Calculations on SiH3N(CH3)2* → N(CH3)2* + SiH3* on Co-precovered, Si-terminated CoSi2(111) (5.4 Co/nm²) (1.12 nm² cell) with harmonic transition-state theory on rev-vdW-DF2 (remark: this method missed its lab check on clean surfaces' barriers; an adsorbed state may be short-lived; it may split as it lands; may be too fast, as any rise to the separated fragments isn't counted) yield a log10 of the forward rate coefficient in s⁻¹ at 200 °C of -0.6, a log10 of the forward rate coefficient in s⁻¹ at 300 °C of 1.9 and a log10 of the forward rate coefficient in s⁻¹ at 400 °C of 3.7.
With harmonic transition-state theory on RPBE//rev-vdW-DF2, we obtain for CH3N* → CH2N* + H* on the Al-terminated NiAl(100) surface a log10 of the forward rate coefficient in s⁻¹ at 200 °C of 9.3, a log10 of the forward rate coefficient in s⁻¹ at 300 °C of 9.9, a log10 of the forward rate coefficient in s⁻¹ at 400 °C of 10.3 and a lg(k_rev/s⁻¹) at 300 °C, site-normalised, unit coverages of 9.7.
Calculations on AlH(CH3)2* dissociation to AlH(CH3)* + CH3* on the Al termination of θ-CuAl2(001) at a precoverage of 9.6 Cl atoms nm⁻² (1.46 nm² cell) with harmonic transition-state theory on optB88-vdW//rev-vdW-DF2 (remark: the same calculation in rev-vdW-DF2 missed its lab check on clean surfaces' barriers; the surface itself rearranges; the layer rearranges into a higher form than its reference, and a lower one may exist; the layer has a lower arrangement that the search missed; the barrier may be too high, as the path starts above the reactants' lowest state; may include a further rebuilding of the surface) yield a log10 of the forward rate coefficient in s⁻¹ at 200 °C of -3.5, a log10 of the forward rate coefficient in s⁻¹ at 300 °C of -1.0 and a log10 of the forward rate coefficient in s⁻¹ at 400 °C of 0.8.
With harmonic transition-state theory on RPBE//rev-vdW-DF2, we obtain for the reaction Mo(CH2CHCH2)Cp(CO)2* + O* → Mo(CH2CHCH2)(CO)2* + cyclo[CH(O)CHCHCHCH]* on Mo(321) precovered with 10.8 O per nm² (1.67 nm² cell) (remark: an adsorbed state may be short-lived; it may split as it lands; the barrier may be far too high, as the path may not begin at the reactant's lowest pose; only an estimate, as no saddle converged; may be too fast, as any rise to the separated fragments isn't counted) a log10 of the forward rate constant in s⁻¹ at 200 °C, per site at unit coverages of -36.3, a log10 of the forward rate constant in s⁻¹ at 300 °C, per site at unit coverages of -28.2 and a log10 of the forward rate constant in s⁻¹ at 400 °C, per site at unit coverages of -22.4.
With harmonic transition-state theory on rev-vdW-DF2, we obtain for the reaction Ru(C6H6)(chd)* → Ru(cyclo[CH2CHCHCHCHCH])(C6H6)* + H* on Ru(10-15) precovered with 5.9 CO per nm² (1.69 nm² cell, chd: 1,3-cyclohexadiene) (remark: this method missed its lab check on clean surfaces' barriers; an adsorbate's ring lies on the surface, and has nearly left its metal; may be too fast, as any rise to the separated fragments isn't counted) a log10 of the forward rate coefficient in s⁻¹ at 200 °C of 8.4, a log10 of the forward rate coefficient in s⁻¹ at 300 °C of 9.2 and a log10 of the forward rate coefficient in s⁻¹ at 400 °C of 9.7.
Calculations on the reaction IrCp(CO)2* → IrCp(CO)* + CO* on Ir(211) precovered with 7.7 O per nm² (1.82 nm² cell) with harmonic transition-state theory on RPBE//rev-vdW-DF2 (remark: an adsorbed state may be short-lived; may be too fast, as any rise to the separated fragments isn't counted; the reactant is unbound in this method, so this means little) yield a log10 of the forward rate coefficient in s⁻¹ at 200 °C of 10.1, a log10 of the forward rate coefficient in s⁻¹ at 300 °C of 10.4 and a log10 of the forward rate coefficient in s⁻¹ at 400 °C of 10.6.
Calculations on F loss from MoF6* to give MoF5* and F* on the Si-terminated (112) facet of tetragonal-phase MoSi2 already carrying 4.8 I adatoms per nm² (1.24 nm² cell) with harmonic transition-state theory on RPBE//rev-vdW-DF2 (remark: the surface itself rearranges; the layer rearranges into a higher form than its reference, and a lower one may exist; a ligand has nearly left the adsorbed molecule; may be too fast, as any rise to the separated fragments isn't counted; the reactant is unbound in this method, so this means little) yield a log10 of the forward rate coefficient in s⁻¹ at 200 °C of 12.4, a log10 of the forward rate coefficient in s⁻¹ at 300 °C of 12.4 and a log10 of the forward rate coefficient in s⁻¹ at 400 °C of 12.4.
With harmonic transition-state theory on rev-vdW-DF2, we obtain for the reaction Zn(C2H5)(dmap)* → Zn(C2H5)* + dmap* on Ni(111) (dmap: 1-dimethylamino-2-propoxide) (remark: this method missed its lab check on barriers) a log10 of the forward rate coefficient in s⁻¹ at 200 °C of 10.6, a log10 of the forward rate coefficient in s⁻¹ at 300 °C of 11.0, a log10 of the forward rate coefficient in s⁻¹ at 400 °C of 11.3, a lg(k_rev/s⁻¹) at 300 °C, site-normalised, unit coverages of 7.5 and a log₁₀ of the surface reaction probability per collision from the gas phase at 300 °C of 0.0.
With harmonic transition-state theory on rev-vdW-DF2, we obtain for the elementary step SiCl4* → SiCl3* + Cl* on Mo3Si(110) (Si termination) with PF3 pre-adsorbed at 3.7 per nm² (1.35 nm² cell) (remark: this method missed its lab check on clean surfaces' barriers; a lower path may have been missed; DFT didn't follow the whole path; may be too fast, as any rise to the separated fragments isn't counted) a log10 of the forward rate coefficient in s⁻¹ at 200 °C of 3.2, a log10 of the forward rate coefficient in s⁻¹ at 300 °C of 4.7, a log10 of the forward rate coefficient in s⁻¹ at 400 °C of 5.8 and a base-10 logarithm of the reaction probability per incident gas molecule at 300 °C, if not blocked by the layer of -7.0.
With harmonic transition-state theory on rev-vdW-DF2, we obtain for SiCl2F* scission to SiClF* + Cl* on Si-terminated ZrSi2 (021) (axis convention c < a < b) (remark: this method missed its lab check on barriers; the saddle has no imaginary mode on a rigid slab; the barrier may be too low, as DFT didn't follow the whole path) a log10 of the forward rate coefficient in s⁻¹ at 200 °C of 8.4, a log10 of the forward rate coefficient in s⁻¹ at 300 °C of 9.1, a log10 of the forward rate coefficient in s⁻¹ at 400 °C of 9.5 and a lg(k_rev/s⁻¹) at 300 °C, site-normalised, unit coverages of 3.4.
With harmonic transition-state theory on optB88-vdW//rev-vdW-DF2, we obtain for the reaction Ru(C6H6)(chd)* → Ru(C6H6)* + chd* on Al-terminated RuAl(100) precovered with 1.9 CH3CH(CH2)CH3 per nm² (1.61 nm² cell, chd: 1,3-cyclohexadiene) (remark: the same calculation in rev-vdW-DF2 missed its lab check on clean surfaces' barriers; no saddle, and the path may rise further; may be too fast, as any rise to the separated fragments isn't counted) a log10 of the forward rate coefficient in s⁻¹ at 200 °C of -16.7, a log10 of the forward rate coefficient in s⁻¹ at 300 °C of -11.6, a log10 of the forward rate coefficient in s⁻¹ at 400 °C of -8.0 and a base-10 logarithm of the reaction probability per incident gas molecule at 300 °C, if not blocked by the layer of -21.2.
With harmonic transition-state theory on r²SCAN+rVV10//rev-vdW-DF2, we obtain for decomposition of Si3H8* to SiH3SiHSiH3* + H* on Ru/Si-terminated RuSi(110) in the CsCl structure type, preloaded with 12.3 O/nm² (0.97 nm² cell) (remark: the same calculation in rev-vdW-DF2 missed its lab check on clean surfaces' barriers; the surface itself rearranges; the layer rearranges into a lower form than its reference; an adsorbed state may be short-lived; it may split as it lands; the layer has a lower arrangement that the search missed; the barrier may be too high, as the path starts above the reactants' lowest state; counts from the reactant's rearranged layer; the top may be too high, as its layer is in a higher form than the reactant's; the search may have missed a lower arrangement of the layer; may include a further rebuilding of the surface; a lower path, on which other bonds change too, may exist) a log10 of the forward rate coefficient in s⁻¹ at 200 °C of 4.5, a log10 of the forward rate coefficient in s⁻¹ at 300 °C of 5.8 and a log10 of the forward rate coefficient in s⁻¹ at 400 °C of 6.7.